Q: What does DFT-PBEsol give for Hf4TaW3Si4 (I-42m) (-2.25% biaxial strain in the (001) plane, other dimensions held) (remark: without LO-TO splitting)?
A: The highest zone-center phonon is 397 cm⁻¹.

Q: What does rev-vdW-DF2 give for TiPtSi (P63mc)?
A: The density of states within about 0.2 eV of the Fermi level is 0.336 states/eV per atom and the energy relative to the F-43m structure is 26.62 meV/atom.